With rSCAN, we obtain for LiRh2Si2 in P4/mbm, no. 127 an average volume per atom of 13.4 Å3/atom.
Calculations on magnesium tin nitride (MgSnN2) in R3m, no. 160 with r2SCAN (remark: doubtful) yield a formation energy from the elements of -0.40 eV atom⁻¹.
With LDA, we obtain for hexagonal Laves phase YOs2 (under biaxial strain of -4.5% in the (0001) plane) an average volume per atom of 16.5 Å3/atom.
With SevenNet-l3i5 (machine-learned potential), we obtain for GeScSbS4 in I-4m2, no. 119 a formation energy from the elements of -0.75 eV atom⁻¹.
Calculations on HgPb2Sn in Cm, no. 8 (at 6 GPa) with PBEsol yield a lattice parameter a of 5.893 Å, a lattice parameter b of 3.274 Å, a c-axis lattice parameter of 10.46 Å, a mass density of 12.19 g/cc, a nearest-neighbor distance averaged over all atoms of 3.089 Å and a shortest Pb–neighbor distance in the first coordination shell of 3.100 Å.
Calculations on an atomically thin sheet of ordered SnS1.5Se0.5 (uniaxial strain of +6% parallel to the shortest primitive vector) with r2SCAN yield a lateral strain ε_lat (in-plane) of -1.532 %.
With r2SCAN, we obtain for SnHfO2S in P4/mmm, no. 123 (at 4 GPa) a relative change in volume ΔV/V0 of -2.993 %.
With LDA (VWN), we obtain for HfPdSe4 in P2/m (+3% biaxial strain in the (100) plane) a calculated Eg of 0.00 eV.
Calculations on barium titanate (BaTiO3) in Pm-3m, no. 221 with HSE06 yield a calculated Eg of 3.22 eV. In experiments on it, the band gap is 3.41 eV (thermal gap from high-temperature equilibrium conductivity (above 600 C), conductivity minimum vs PO2).
Calculations on Ag3Mo in Fm-3m, no. 225 with r2SCAN (remark: not the ground state; doubtful: the cell isn't fully relaxed) yield a density of states within about 0.2 eV of the Fermi energy of 1.084 states/eV per atom, a ⟨vF⟩ of 2.297 10⁵ m/s, a spin polarisation in the vicinity of the Fermi level of -18.87 % and a max. atomic spin moment ms of 0.092 μ_B.
With WC, we obtain for iron(III) niobate (FeNbO4) in Cmmm, no. 65 (spin-restricted) an E − EFM (reference started ferromagnetic) of 211.1 meV per Fe atom.
Calculations on titanium monosilicide (TiSi) in Cmmm, no. 65 (under biaxial strain of -4.5% in the (001) plane) with LDA yield a density of states within about 0.2 eV of the Fermi energy of 0.481 states/eV per atom.
With LDA, we obtain for Sn3Pb6Si in R3m an average volume per atom of 34.0 Å3/atom.
Calculations on InGa2AlO6 in R3, no. 146 with PBE yield a calculated lowest direct bandgap of 2.470 eV.
Calculations on CdSbAlS4 in I-4, no. 82 with HSE06@PBE yield a calculated lowest direct bandgap of 2.080 eV.
Calculations on In2Ga5N7 in I-4m2, no. 119 (under biaxial strain of +0.8% in the (001) plane) with PBEsol yield a lattice parameter a of 3.293 Å, a c-axis lattice parameter of 32.36 Å, a mass density of 6.401 g/cc, a nearest-neighbor distance averaged over all atoms of 1.989 Å, a shortest Ga–neighbor distance in the first coordination shell of 1.962 Å and a longest Ga bond length in the first coordination shell of 1.969 Å.